reduced-density amorphous InGaZnO₄ (ρ = 5.24 g cm⁻³), In atom (bonded to 6 O; 3.47 Å from the defect) at an O vacancy holding one H (charge +1; as H on metal; the missing O was bonded to 1 In, 1 Ga and 1 Zn; nearest metals Ga at 1.6 Å, Zn at 2.1 Å, In at 2.5 Å, Zn at 3.0 Å and In at 3.6 Å) by DFT-r2SCAN (remark: not checked against measurements; a learned potential made the glass; without the cell's charged background, about 0.2 eV higher per unit of positive charge; with the core hole its sign may differ) → In 1s XPS binding energy shift (initial-state approximation) referenced to the mean of all In sites in the defect-free film -0.18 eV, In 1s BE shift (initial state only, same atom, defective minus pristine) 0.04 eV
amorphous SiO₂ with 4.1 OH/nm², HfCl4 adsorbed on a full inhibitor layer of (dimethylamino)trimethylsilane (bound by SiMe3(NMe2) + H* → SiC3H9* + C2H7N; 2.8 per nm²), 1.45 nm² surface unit cell by r²SCAN+rVV10 (remark: not checked against measurements; one patch of a glass that a learned potential made; the slab has a lower form) → adsorption energy of the intact molecule, negative when bound -0.53 eV
hydroxylated m-HfO₂(1̄11) with terminal and bridging OH coverages of 2.3 and 2.3 nm⁻², Si atom (in C3H9Si; bonded to 3 C, and to O of the surface) of the adsorbed product of the step O-H* + SiMe3(NMe2) → O-SiMe3* + HNMe2, surface concentration Γ = 0.76 nm⁻² by r²SCAN+rVV10 (remark: the product may have lower forms) → shortest Si-C bond distance 1.86 Å, Si-C bond length (max) 1.88 Å, silicon–oxygen bond distance to the surface 1.66 Å, height above the topmost non-hydrogen atom of the adsorbate-free surface 1.0 Å
[Mg(NH₂OH)(OH)(H₂O)₄]+ (solvent: water), octahedral, singlet, ligand bound by 1 amine N, protonated at O on N; ligand, in any protonation state: hydroxylamine by B3LYP-D4/C-PCM with 12 explicit outer waters → mean length of the Mg–N bonds to the ligand's amine donors 2.251 Å, d_avg(Mg–OH) 2.039 Å, average Mg–OH₂ bond length 2.117 Å, nHB donated to outer-shell waters 8, nHB accepted from outer-shell waters 4
(2×1) Si(100) with one fluorine atom chemisorbed on each atom of the surface dimers, etch step (*Si)2(*SiF)SiF + F2(g) → (*Si)2SiF2 + *SiF2 (F2 breaking the Si-Si dimer bond; biaxially strained by -2%), 1.14 nm² supercell by HSE06-D3(BJ)//r²SCAN+rVV10 (remark: its k-points omit Γ, so the gap may be too wide) → calculated electronic band gap of the thin slab prior to the step, with surface states included 1.87 eV, pre-reaction highest occupied energy level of the slab with respect to vacuum -6.95 eV, lowest unoccupied level of the slab relative to the vacuum level before reaction -5.08 eV, calculated band gap Eg of the thin slab after reaction (surface states included, any gas-phase product removed) 1.83 eV, vacuum-aligned highest occupied level of the product slab, free of gaseous products -7.00 eV, E_LUMO of the reacted slab (E_vac = 0, any gas product removed) -5.17 eV